{"compound": "VGaMn3Se8", "space_group": "R3m, no. 160", "method": "r²SCAN", "Ga–Se nearest-neighbor distance [Å]": 2.43, "V–Se nearest-neighbor distance [Å]": 2.48, "Mn–Se nearest-neighbor distance [Å]": 2.49}
{"compound": "CrInScF6", "space_group": "C2, no. 5", "method": "r²SCAN+U", "Sc–F nearest-neighbor distance [Å]": 1.98, "Cr–F nearest-neighbor distance [Å]": 1.99, "In–F nearest-neighbor distance [Å]": 2.53}